Computed values

Si(100)-(2×1) surface with every surface dimer terminated by one H per atom, etch step (*O)2(*SiH)SiH + HCl(g) → (*O)2SiHCl + *SiH2 (HCl breaking the Si-Si dimer bond; O inserted in two of its back bonds), 1.18 nm² slab cell; ωB97M-V//r2SCAN+rVV10 with a CCSD(T) cluster correction (remark: not checked against measurements); adsorption energy of the unreacted molecule (negative = exothermic) -0.12 eV; energy of the product relative to the separated reactants -1.54 eV